Computed values

crystal; case; functional; remark; result
surface reaction SiH4_ads → SiH3_ads + H_ads on Mo(110) with 6.2 × 10¹⁴ cm⁻² of preadsorbed Br; in-plane cell area 1.12 nm²; optB88-vdW//rev-vdW-DF2; "the same calculation in rev-vdW-DF2 missed its lab check on clean surfaces' barriers; the clean surface's value is doubtful"; transition-state energy relative to that on the clean surface, both referenced to the gas phase 1.27 eV
clean (0001) surface of ruthenium; F atom (bonded to 3 Ru of the surface) of the adsorbed product of the step MoF6 → MoF5* + F*, 0.99 nm⁻² coverage; RPBE ΔSCF on r²SCAN+rVV10 geometries; "not checked against measurements; the product may have lower forms"; F 1s core-electron binding energy shift (ΔCEBE) relative to F bound to Mo in an isolated MoF6 molecule once the adsorbate-free substrate's work function is added -4.80 eV
polar orthorhombic (Pca21) HfO2 with La on 3.12% of the cation sites, Al on 3.12% of the cation sites and compensating vacancies on 1.56% of the O sites; stress-free, one quasi-random Hf30LaAlO63 cell, lowest unconstrained path found for polarization reversal in 32 formula units; DFT (LDA); not checked against measurements; ferroelectric switching energy barrier 35.9 meV per formula unit
atomic O adsorbed on 4H-SiC(0001), with one OH on each top Si atom; adsorbate density 1.02 nm^-2; HSE06-D3//r²SCAN+rVV10; "not checked against measurements; an idealized termination; at best metastable, as a reacted form is lower in r2SCAN+rVV10"; "Ead (negative values indicate attraction to the surface) -0.31 eV; adsorption energy referenced to half a gas-phase O2 molecule 2.40 eV"
gaseous GeCl2(OiPr); name: dichloro(isopropoxo)germanium; PBE0-D3(BJ)//ωB97X-D3(BJ); not checked against measurements; "ionisation energy (vertical) 8.89 eV; EA_v 2.32 eV; adiabatic electron affinity (AEA) 3.41 eV; vertical detachment energy of the anion 4.21 eV"
low-density amorphous InGaZnO4 (4.75 g/cm³); O atom (bonded to 2 In and 1 Zn at 1.94 to 2.11 Å), non-defective cell, melt-quench realization 3; LAK on r²SCAN geometries; "such values missed their lab check; a learned potential made the glass; the sign means little, as η is near 1"; ¹⁷O C_Q -4.80 MHz
gas-phase reaction SiH(CH3)3 + N2H4 → SiH(CH3)2(NHNH2) + CH4; -; transition-state theory with Eckart tunneling on ωB97M-V//ωB97X-D3(BJ); this method missed its lab check on rates; "decadic logarithm of the reaction rate constant in cm³ per molecule per second at 100 °C in the high-pressure limit -40.8; decadic logarithm of the reaction rate constant in cm³ per molecule per second at 200 °C in the high-pressure limit -35.2; decadic logarithm of the reaction rate constant in cm³ per molecule per second at 300 °C in the high-pressure limit -31.4; decadic logarithm of the reaction rate constant in cm³ per molecule per second at 400 °C in the high-pressure limit -28.8"
B at the coincidence interface of Cu(111) with β-Si3N4(0001); one solute atom per 0.50 nm², matched at 9:1 surface cells, rotated by 0°, Si3N4 strained by -0.3% and -0.3%; RPBE; "the same calculation in r2SCAN missed its lab check; an idealized interface, with no sites tried inside the Si3N4; the fracture surfaces are metastable; the conductor would break within itself first; includes a transfer of charge that parted faces wouldn't have"; effect of solute on work of separation, per solute atom, Rice-Wang (positive = cohesion-enhancing, negative = embrittling), Si3N4-side fracture surface carrying the solute -1.04 eV
interstitial N at the coincidence interface of C54 TiSi2(001) with Ta-terminated WC-type TaN(0001); solute coverage of one atom per 1.38 nm², surface unit cells matched 7:19, relative rotation 4.2°, -1.2% and -1.8% strain on TaN, a < b < c setting; RPBE; "the same calculation in r2SCAN missed its lab check; an idealized interface, with no sites tried inside the TaN; the conductor would break within itself first"; effect of solute on work of separation, per solute atom, Rice-Wang (positive = cohesion-enhancing, negative = embrittling), TaN-side fracture surface carrying the solute -1.12 eV
the aqueous cleavage of the Ge-Si bond of GeH3-SiH3 (a cluster model of SiGe) by F⁻; 3 further explicit waters, etchant at 1 mol/L, direct path with no adduct; ωB97M-V/C-PCM//B3LYP-D4; "this method missed its lab check; the change with temperature is unreliable; ωB97M-V's barriers for Ge and SiGe are far above those from measured etch rates"; log10(k_Eyring/s⁻¹) per bond at 80 °C with 1 mol/L etchant -12.0
clean (110) surface of tungsten; "surface W atom (bonded to 10 W, and to W and Cl of the adsorbate; level with the adsorbate-free surface's top heavy atom; one of 2 alike) beside reacted WCl5 (split into Cl3W (on W) and 2 × Cl (on W)), 0.88 nm⁻² coverage"; r²SCAN+rVV10; other products may be lower; "smallest bonded W–W distance 2.65 Å; maximum W–W bond length 3.22 Å; W–W_ads bond length 2.60 Å; tungsten–chlorine bond distance to the adsorbate 2.62 Å"
hydrogenated amorphous silicon carbonitride (SiCN:H) with 39% H (modelled as Si36N22C28H54); reaction Si-C + H2 → Si-H + H-C of one molecule with one Si-C bond, at one 1.85 Å bond picked as typical, with the attacked Si bonded to 1 H, 1 N and 2 C, and the leaving C to 1 H and 3 Si at angles of 106°, 110° and 116° to the bond; rev-vdW-DF2 on r²SCAN+rVV10 geometries; "barely checked against measurements; the glass is a bond-switching model; other bonds change too; probably about 0.2 eV too low, to judge by coupled cluster on molecules"; "transition state energy ETS (referenced to the free gas and pristine glass) 3.10 eV; energy barrier relative to the most stable pre-reaction complex at the bond 3.20 eV"